Calculated properties

Calculations on the Σ99 (771)[1-10] symmetric tilt grain boundary in diamond-cubic Si with PBEsol (remark: not checked against measurements; a lower structure may exist; may depend on the cell's size) yield a γGB of 0.452 J/m2.
Calculations on substitutional Li on the Hf site (Li_Hf) in monoclinic hafnium dioxide (defect charge -3, conc. 1E20 cm-3, temp. 300 K, relaxation-time approx., w/o free-carrier scattering) with PBEsol (partly with r2SCAN force constants) + T-matrix and Boltzmann transport (remark: the same calculation in r2SCAN missed its lab check on dopants that give free carriers; the defect's scattering is probably a little low; the host's anharmonic force constants fit less well than usual; rough, as an atom is too loosely held to be harmonic) yield a frequency below which phonons carry 50% of the heat of 2.0 THz and a phonon mean-free-path threshold below which 50% of heat conduction occurs of 29 nm.
With r2SCAN+rVV10, we obtain for the reaction O-SiMe3* + SiCl4 → O-SiCl3* + SiMe3Cl (inhibitor's displacement; following O-H* + SiMe3(NMe2) → O-SiMe3* + HNMe2; the grafted Si is bonded to one O of the surface) on silanol-terminated SiO2(101) in the α-cristobalite structure, αOH = 4.9 OH/nm² (single silanols only) (surface cell area 1.63 nm²) a R(Si-O) in the transition-state geometry, new bond of 1.72 angstrom, a R(Si-Cl) in the transition-state geometry, new bond of 2.94 angstrom, a TS bond length of the Si–O bond that is cleaved of 2.35 angstrom, a TS bond length of the Si–Cl bond that is cleaved of 2.24 angstrom and a lower bound on the imaginary vibrational wavenumber of the transition state of 129 1/cm.
With HSE06 ΔSCF on r2SCAN geometries, we obtain for an In atom (with a share of the trapped electrons; neighbours O at 2.15, 2.22 and 2.33 Å; nearest metal Zn at 3.01 Å; 2.03 Å from the defect) at an O vacancy holding one H (charge -1; as H on metal; the missing O was bonded to 2 In and 1 Ga; nearest metals Zn at 1.7 Å, In at 2.0 Å, In at 2.5 Å, Zn at 3.0 Å and Ga at 3.5 Å) in melt-quenched amorphous InGaZnO4 (quench rate 270 K/ps) (remark: not checked against measurements; a learned potential made the glass; it may ionize in a larger cell; metals trap two of the electrons, and in HSE06 such forms are almost never as stable as charge +1; without the cell's charged background, about 0.2 eV higher per unit of positive charge) an In 3d XPS binding energy shift vs. the mean over In atoms in the defect-free film of -1.20 eV.
Calculations on a Cl atom (in C2H6ClSi; bonded to Si, and to Ru of the surface) of reacted SiMe2Cl2 (split into C2H6ClSi (on Ru) and Cl (on Ru)) on clean (0001) surface of ruthenium (adsorbed at a surface density of 0.99 × 10¹⁴ per cm²) with PBEsol ΔSCF on r2SCAN+rVV10 geometries (remark: not checked against measurements; other products may be lower) yield a core-level Cl 2p3/2 binding-energy shift (relative to Cl bonded to Si in gaseous SiMe2Cl2, after adding the adsorbate-free surface's work function) of -1.66 eV.
Calculations on substitutional Pt on the Al site at the [001](110) unstable stacking fault in RuAl (ruthenium monoaluminide) (#221) with r²SCAN (remark: not checked against measurements; the reference site may not be converged; this method probably overstates the magnetism; the straight path's top, though a path that relaxes sideways is lower) yield a segregation energy at the site closest to the fault plane (negative = bound) of 0.846 eV and a minimum segregation energy among sites near the fault, negative if attractive of -0.097 eV.
Calculations on an inhibitor layer of trimethoxy(propyl)silane (bound by Si(nPr)(OMe)3 + H* → SiC5H13O2* + CH4O) on amorphous WO3 with 4.1 OH per nm² (a model of tungsten's native oxide) (1.46 nm² cell) with HSE06-D3(BJ)//r2SCAN+rVV10 (remark: r2SCAN+rVV10 missed its lab check on layers' densities and losses; one patch of a glass that a learned potential made) yield a θ_sat, until sites run out or further molecules gain over 1.0 eV less than the first of 2.0 molecules per nm².